Simulation summary

NiSi (nickel silicide) in Pmmn, constrained to the NiAl lattice by WC → density of states N(E) averaged over approximately E$_{F}$ ± 0.2 eV 0.282 states/eV per atom, avg. Fermi velocity v$_{F}$ 4.403 10⁵ m/s
Sc-Ni-Ga compound ScNiGa in P6$_{3}$/mmc by r²SCAN → density of states N(E) averaged over approximately E$_{F}$ ± 0.2 eV 0.466 states/eV per atom, Drude plasma energy ħω_p averaged over directions 4.974 eV, ab-plane unscreened plasma frequency 4.463 eV, free-carrier plasma energy in the c direction 5.865 eV, product of resistivity and electron mean free path, averaged over directions 11.30 10⁻¹⁶ Ω m², basal-plane resistivity scaling figure of merit (ρ$_{0λ}$) 14.24 10⁻¹⁶ Ω m²
HfSSe in C2/m by optPBE-vdW → mean atomic volume 25.4 A^3/atom
Nb$_{4}$InC$_{2}$P in P$\bar{6}$m2 by SCAN → mean atomic volume 14.8 A^3/atom